Simulation summary

crystal	system	method	remark	result
pair of neutral Pd and Lu atoms in vacuum	spin-polarized (unrestricted), lowest state found	scalar-relativistic r2SCAN	-	net unpaired electron count at an internuclear distance of 0.35 Å 1; net unpaired electron count at an internuclear distance of 0.4 Å 1; net unpaired electron count at an internuclear distance of 0.45 Å 3; net unpaired electron count at an internuclear distance of 0.5 Å 3; net unpaired electron count at an internuclear distance of 0.6 Å 3; net unpaired electron count at an internuclear distance of 0.7 Å 3
an isolated pair of neutral Y and Rh atoms	lowest electronic state found, spin-unrestricted	scalar-relativistic r2SCAN	-	net unpaired electron count at an internuclear distance of 0.9 Å 0.00; net unpaired electron count at an internuclear distance of 1 Å 0.00; net unpaired electron count at an internuclear distance of 1.1 Å 0.00; net unpaired electron count at an internuclear distance of 1.2 Å 0.00; net unpaired electron count at an internuclear distance of 1.3 Å 0.00; net unpaired electron count at an internuclear distance of 1.4 Å 0.00
an isolated pair of neutral Ga and Cs atoms	lowest electronic state found, spin-unrestricted	scalar-relativistic r2SCAN	-	net unpaired electron count at an internuclear distance of 1.5 Å 2; net unpaired electron count at an internuclear distance of 1.6 Å 2; net unpaired electron count at an internuclear distance of 1.8 Å 2; net unpaired electron count at an internuclear distance of 2 Å 2; net unpaired electron count at an internuclear distance of 2.2 Å 2; net unpaired electron count at an internuclear distance of 2.4 Å 2
pair of neutral Br and Sb atoms in vacuum	spin-polarized (unrestricted), lowest state found	scalar-relativistic ωB97M-V	unlike r2SCAN's	net unpaired electron count at an internuclear distance of 0.6 Å 2
pair of neutral Ar and Fe atoms in vacuum	spin-polarized (unrestricted), lowest state found	scalar-relativistic r2SCAN	spin-contaminated, so the true ground state's may differ	net unpaired electron count at an internuclear distance of 1.6 Å 2
pair of neutral Kr and Sb atoms in vacuum	spin-polarized (unrestricted), lowest state found	scalar-relativistic r2SCAN	-	net unpaired electron count at an internuclear distance of 0.3 Å 3; net unpaired electron count at an internuclear distance of 0.35 Å 3; net unpaired electron count at an internuclear distance of 0.4 Å 3; net unpaired electron count at an internuclear distance of 0.45 Å 5; net unpaired electron count at an internuclear distance of 0.5 Å 5; net unpaired electron count at an internuclear distance of 0.6 Å 5
pair of neutral Sr and Cd atoms in vacuum	spin-polarized (unrestricted), lowest state found	scalar-relativistic r2SCAN	-	net unpaired electron count at an internuclear distance of 0.8 Å 2; net unpaired electron count at an internuclear distance of 0.9 Å 2; net unpaired electron count at an internuclear distance of 1 Å 2; net unpaired electron count at an internuclear distance of 1.1 Å 2; net unpaired electron count at an internuclear distance of 1.2 Å 2; net unpaired electron count at an internuclear distance of 1.3 Å 2
an isolated pair of neutral Cl and Sr atoms	lowest electronic state found, spin-unrestricted	scalar-relativistic r2SCAN	-	net unpaired electron count at an internuclear distance of 0.2 Å 1; net unpaired electron count at an internuclear distance of 0.25 Å 1; net unpaired electron count at an internuclear distance of 0.3 Å 1; net unpaired electron count at an internuclear distance of 0.35 Å 1; net unpaired electron count at an internuclear distance of 0.4 Å 1; net unpaired electron count at an internuclear distance of 0.45 Å 1